As replacing Ga near the interface between a HfO2 overlayer and GaAs(110), interface 2 (lower GaAs (110) vs HfO2), 7.1 Å into GaAs, site with 4 As bonds by hybrid DFT (HSE06) (remark: one site in one model; shallow levels aren't counted) => lowest-energy charge state with the Fermi level at the GaAs valence band edge 2 e, stable charge state at the CBM of GaAs 0.00 e
amorphous phase of In-Ga-Zn-O with 3:1:1 cation stoichiometry, O atom (bonded to 2 In and 2 Zn at 2.12 to 2.14 Å), pristine structure from quench run 8 by LAK on r2SCAN geometries (remark: such values missed their lab check; a learned potential made the glass) => C_Q(¹⁷O) 2.39 MHz
O vacancy near the SiO2/Al0.25Ga0.75N interface, polar faces of Al0.25Ga0.75N, 4.4 Å into the amorphous SiO2 from interface 1, the metal face, (0001), of Al0.25Ga0.75N against SiO2, at a site bonded to 2 Si, Fermi level at the VBM of Al0.25Ga0.75N, against O2 molecules by DFT (r2SCAN) (remark: one site in one model; includes a wider rearrangement of the stack; not converged with the cell's size; not checked against measurements) => E_f (q = +2) 1.12 eV, E_f (q = +1) 2.92 eV
surface-hydroxylated m-ZrO2(-111) (4.5 OH_br/nm²), Cl atom (in Cl4Ta; bonded to Ta, and to Zr of the surface; accepting an H bond from O; Cl-Ta 2.47 Å, Cl-surface Zr 2.68 Å) of the adsorbed product of the step O-H* + TaCl5 → O-TaCl4* + HCl, 0.75 nm⁻² coverage by r2SCAN on r2SCAN+rVV10 geometries (remark: the product may have lower forms) => Bader effective charge of chlorine in the ground state -0.65 e, Q_Bader of Cl (final state, incl. core-hole charge) 0.03 e, adsorbate's uptake of Bader electrons in response to core ionisation (overstates the charge transfer) 0.21
gas-phase ion-pair formation e⁻ + Sb(SMe)3 → Sb(SMe)2⁺ + SMe⁻ + e⁻ by ωB97M-V//ωB97X-D3(BJ) (remark: not checked against measurements) => thermochemical reaction threshold ΔE(0 K) 7.47 eV
zincblende SiGe, boron incorporated on the silicon sublattice complexed with a fluorine interstitial, ordered alloy, spin-1/2 defect with charge -1, symmetry close to C_3v by r2SCAN on HSE06 geometries (remark: this charge is never the stable one; probably depends on the cell's size) => total spin population on the B atoms 0.01 electrons, total spin population on the F atoms 0.03 electrons, total spin population on the Ge atoms 0.55 electrons, total spin population on the Si atoms 0.41 electrons
the aqueous cleavage of the Al-N bond of Al(OH)2(H2O)-NHAl(OH)2(H2O) (a cluster model of AlN) by NH2OH (by its O), 3 further explicit waters, etchant at 1 mol/L, a path on which the metal first binds the new group by ωB97M-V/SMD//B3LYP-D4 (remark: this method missed its lab check; includes the metal's uptake of water; the metal may hold too few waters; forms with a further bridge, which can be much lower, were left out) => reactant-complex free energy at 25 °C, referenced to the free reactants -20.3 kJ/mol, ΔG‡(TS1) vs. separated reactants (Al–O formation, 25 °C) 17.0 kJ/mol, free energy of the product complex with respect to the isolated reactants at 25 °C -62.1 kJ/mol
HCl-induced splitting of Sc(OH)F(H2O)-OSc(OH)2(H2O) (Sc2O3 model cluster) at its Sc–O bond under aqueous conditions, 1 M pre-complexed etchant, +3 explicit H2O, new metal-ligand bond forms first by ωB97M-V/SMD//B3LYP-D4 (remark: this method missed its lab check; the metal has fewer neighbors than in many solids, so may react far more easily than its film; the metal may hold too few waters; ωB97M-V's barriers on metals are below measured ones; forms with a further bridge, which can be much lower, were left out) => Gibbs free energy of activation ΔG‡ at 25 °C for the greatest climb from the reactants or any previously reached minimum 56.0 kJ/mol, decadic logarithm of the Eyring–Polanyi rate per bond in s⁻¹ at 25 °C with the pre-formed etchant complex at 1 mol dm⁻³ 3.0